Computed values

Within PBEsol, a (110)-oriented CoCr2Se4 surface (C2/m) (10.2 Å film) (remark: doubtful) is found to have a net spin moment of 0.72 μB per atom.